First-principles data

When gaseous MgPhCl (name: chloro(phenyl)magnesium) is calculated with ωB97M-V//ωB97X-D3(BJ), the change in the cation's energy on relaxing from the neutral's geometry (the cation is rearranged) is -0.75 eV and the change in the anion's energy on relaxing from the neutral's geometry is -0.58 eV.

We ran ωB97M-V//ωB97X-D3(BJ) on gaseous MoCl4(NMe2) (name: tetrachloro(dimethylamido)molybdenum) (remark: the ion is at best metastable) and found that its change in the cation's energy on relaxing from the neutral's geometry is -0.28 eV.

We ran ωB97M-V//ωB97X-D3(BJ) on gaseous dmap (name: 1-dimethylamino-2-propoxyl radical) and found that its change in the cation's energy on relaxing from the neutral's geometry (the cation is rearranged) is -3.94 eV.

When gaseous TaCl4(Me-amd) (name: tetrachloro(N,N'-dimethylacetamidinato)tantalum) is calculated with ωB97M-V//ωB97X-D3(BJ), the change in the cation's energy on relaxing from the neutral's geometry is -0.52 eV and the change in the anion's energy on relaxing from the neutral's geometry is -0.24 eV.